DFT results

| compound | symmetry | case | theory | remark | result |
|---|---|---|---|---|---|
| Ca2TiPt3Si4 | P-4m2 | - | r2SCAN+D3(BJ)-ATM | - | N(E) within ~0.4 eV of EF 0.446 states/eV per atom |
| MgV4AlC2 | P-6m2 | Tl substituting for Al, 1 in 4 | r2SCAN | - | N(E) within ~0.4 eV of EF 0.620 states/eV per atom |
| Sc4IrCoNi2 | R-3m | Ti substituting for Sc (8-fold site), 1 in 16 | HSE06 | - | N(E) within ~0.4 eV of EF 0.489 states/eV per atom |
| SnPtS2Te2 | Imm2 | Bi replacing Te (Bi_Te) (next to 2 Pt and 1 Sn), 1-in-8 replacement | PBEsol | - | N(E) within ~0.4 eV of EF 0.305 states/eV per atom |
| Hf3Si2 | P4/mbm | Au substituting for Hf (4-fold site), 1 in 24 | r2SCAN | - | N(E) within ~0.4 eV of EF 0.566 states/eV per atom |
| MgGa | P-6m2 | Si replacing Ga (Si_Ga), 1-in-18 replacement | PBEsol | doubtful | N(E) within ~0.4 eV of EF 0.353 states/eV per atom |
| Ga3AlN3As | Cm | Si replacing Ga (Si_Ga) (next to 4 N), 5.56% Si-doped | PBEsol | - | N(E) within ~0.4 eV of EF 0.075 states/eV per atom |
| Ta4CuTe4Se4 | I-4m2 | Ru replacing Ta (Ru_Ta), 1-in-8 replacement | r2SCAN | - | N(E) within ~0.4 eV of EF 0.493 states/eV per atom |
| Zr3Pt4 | R-3 | Pd substituting for Pt (site 1 of 3), 1 in 16 | HSE03 | - | N(E) within ~0.4 eV of EF 0.494 states/eV per atom |
| TaNb7 | I4/mmm | neutral Nb vacancy (site 1 of 3), 32-atom cell | GAM | - | N(E) within ~0.4 eV of EF 1.412 states/eV per atom |
| ordered Hf0.25Ti1.75N | Imm2 | neutral N-site vacancy (V_N) (site 3 of 3), supercell of 36 atoms | PBEsol | - | N(E) within ~0.4 eV of EF 0.573 states/eV per atom |
| SrAu4Sb | F-43m | neutral Sb-site vacancy (V_Sb), supercell of 24 atoms | HSE06 | - | N(E) within ~0.4 eV of EF 0.271 states/eV per atom |
| A15 Nb3Si | Pm-3n | Cu replacing Nb (Cu_Nb), 1-in-24 replacement | PBEsol | - | N(E) within ~0.4 eV of EF 0.870 states/eV per atom |
| Hf2CSn | R-3m | Y replacing Hf (Y_Hf), 1-in-14 replacement | r2SCAN | - | N(E) within ~0.4 eV of EF 0.393 states/eV per atom |
| HfV2Ga4 | I4/mmm | - | r2SCAN+D3(BJ)-ATM | - | N(E) within ~0.4 eV of EF 0.425 states/eV per atom |
| NbWCr2 | P4/mmm | Mo replacing W (Mo_W), 1-in-8 replacement | PBEsol | - | N(E) within ~0.4 eV of EF 0.637 states/eV per atom |
| In5N3P2 | R3m | neutral P vacancy (site 1 of 2), 30-atom cell | PBEsol | doubtful: it relaxed to a cell whose proportions differ from the given one's by over 8% | N(E) within ~0.4 eV of EF 0.159 states/eV per atom |
| Ti2Co3Si | P63/mmc | Mn substituting for Ti, 1 in 12 | PBEsol | - | N(E) within ~0.4 eV of EF 1.046 states/eV per atom; degree of spin polarisation around EF -4.98 %; cell spin magnetic moment 3.438 μB; highest spin moment of any atom 2.950 μB |
| MgSc4Ag5 | P4/mmm | - | SOGGA11 | - | N(E) within ~0.4 eV of EF 0.791 states/eV per atom |
| corundum-type Ti2O3 | R-3c | Mn replacing Ti (Mn_Ti), 1-in-16 replacement | PBEsol | - | N(E) within ~0.4 eV of EF 0.493 states/eV per atom; degree of spin polarisation around EF -0.82 %; cell spin magnetic moment 4.156 μB; highest spin moment of any atom 3.705 μB |
| delafossite PdCoO2 | - | W replacing Co (W_Co), 14.3% W-doped | r2SCAN+rVV10 | - | N(E) within ~0.4 eV of EF 0.418 states/eV per atom |
| ordered PtSe1.5Te0.25S0.25 | Cm | - | MS-PBEl | - | N(E) within ~0.4 eV of EF 0.274 states/eV per atom |
| A15 V3Co | - | Nb replacing Co (Nb_Co), 1-in-8 replacement | r2SCAN+SOC | - | N(E) within ~0.4 eV of EF 0.929 states/eV per atom |
| In5AlN3As3 | Cm | - | HSE06 | - | N(E) within ~0.4 eV of EF 0.036 states/eV per atom |
| rock-salt ScS | Fm-3m | B substituting for S, 12.5% B | LDA | - | N(E) within ~0.4 eV of EF 0.358 states/eV per atom |
| Cu2HfP2 | P-3m1 | Ta replacing Hf (Ta_Hf), 1-in-6 replacement | r2SCAN+D3(BJ) | - | N(E) within ~0.4 eV of EF 0.200 states/eV per atom |
| Pd2Se3 | R-3c | (0001)-oriented surface, film thickness 8.2 Å | r2SCAN | - | N(E) within ~0.4 eV of EF 0.728 states/eV per atom |
| HfZrMoRh | F-43m | - | LDA | - | N(E) within ~0.4 eV of EF 0.846 states/eV per atom |
| Ca2RhNiGe2 | P-4m2 | - | r2SCAN+rVV10 | - | N(E) within ~0.4 eV of EF 0.733 states/eV per atom |
| LaPd4B | P6/mmm | neutral Pd-site vacancy (V_Pd) (6-fold site), supercell of 36 atoms | HSE06 | - | N(E) within ~0.4 eV of EF 0.318 states/eV per atom |
| Mo5CrC6 | Imm2 | S replacing C (S_C) (next to 1 Cr and 5 Mo), 1-in-12 replacement | HSE06 | - | N(E) within ~0.4 eV of EF 0.166 states/eV per atom |
| Ni2Al9 | P21/c | - | r2SCAN | - | N(E) within ~0.4 eV of EF 0.312 states/eV per atom |